a regular Hf-O bond near the o-HfO₂(100)/a-SiO₂ interface (0.6 Å into the orthorhombic HfO2 from interface 1, total charge 0, reaction: Hf-O + HF → Hf-F + H-O) was studied in r2SCAN + harmonic transition-state theory (remark: one path at one site in one model; only H's modes are counted, with one too many at the saddle; no tunnelling; not checked against measurements), where its forward H/D kinetic isotope effect at 125 °C equals 0.9, its forward H/D kinetic isotope effect at 400 °C equals 0.9, its k_r,H/k_r,D at 125 °C equals 1.0 and its k_r,H/k_r,D at 400 °C equals 1.0. Within r2SCAN + harmonic transition-state theory, a vacancy on an O site near the interface of SiO₂ with polar-face 4H-SiC (structure model 3) (0.6 Å into the amorphous SiO2 from interface 2, the C face, (000-1), of 4H-SiC against SiO2, total charge 0, reaction: Si-C + H2O → Si-OH + H-C) (remark: one path at one site in one model; the bonds that change differ from those named; may include a change elsewhere in the stack; only H's modes are counted, with one too many at the saddle; no tunnelling; not checked against measurements) is found to have a forward H/D kinetic isotope effect at 125 °C of 2.0, a forward H/D kinetic isotope effect at 400 °C of 1.4, a k_r,H/k_r,D at 125 °C of 1.5 and a k_r,H/k_r,D at 400 °C of 1.3. a near-interface Si dangling bond backed by three O at the nitrided SiO₂/Si₀.₇₅Ge₀.₂₅(110) interface, Si₀.₇₅Ge₀.₂₅(110) strained to Si (6.1 Å into the amorphous SiO2 from interface 1, total charge +1, reaction: Si-H + H on an anion → bare Si + H2) was studied in r2SCAN + harmonic transition-state theory (remark: one path at one site in one model; only H's modes are counted; no tunnelling; the same calculation in HSE06 missed its lab check), where its forward H/D kinetic isotope effect at 125 °C equals 3.1, its forward H/D kinetic isotope effect at 400 °C equals 2.1, its k_r,H/k_r,D at 125 °C equals 1.6 and its k_r,H/k_r,D at 400 °C equals 1.7. a normal Al-O bond close to the amorphous Al₂O₃/SnO(001) interface (1.5 Å into the amorphous Al2O3 from interface 1, total charge 0, reaction: Al-O + H2 → Al-H + H-O) was studied in r2SCAN+rVV10 + harmonic transition-state theory (remark: one path at one site in one model; only H's modes are counted, with one too many at the saddle; no tunnelling; not checked against measurements), where its forward H/D kinetic isotope effect at 125 °C equals 1.5, its forward H/D kinetic isotope effect at 400 °C equals 1.4, its k_r,H/k_r,D at 125 °C equals 2.7 and its k_r,H/k_r,D at 400 °C equals 1.6. an intact Hf–O bond close to the HfSiO₄/Si(001) interface (1.4 Å into the amorphous HfSiO4 from interface 1, the upper (001) face of Si against HfSiO4, total charge 0, reaction: Hf-O + H2O → Hf-OH + H-O) was studied in r2SCAN + harmonic transition-state theory (remark: one path at one site in one model; the bonds that change differ from those named; only H's modes are counted; no tunnelling; not checked against measurements), where its forward H/D kinetic isotope effect at 125 °C equals 1.4, its forward H/D kinetic isotope effect at 400 °C equals 1.4, its k_r,H/k_r,D at 125 °C equals 1.3 and its k_r,H/k_r,D at 400 °C equals 1.3. Within r2SCAN + harmonic transition-state theory, a Ge dangling bond (backed by three O) near the interface of GeO2 on Ge(001) (3.7 Å into the amorphous GeO2 from interface 2, total charge 0, reaction: Ge• + HF → Ge-F + H) (remark: one path at one site in one model; only H's modes are counted; no tunnelling; not checked against measurements) is found to have a forward H/D kinetic isotope effect at 125 °C of 5.1, a forward H/D kinetic isotope effect at 400 °C of 2.5, a k_r,H/k_r,D at 125 °C of 1.3 and a k_r,H/k_r,D at 400 °C of 1.4.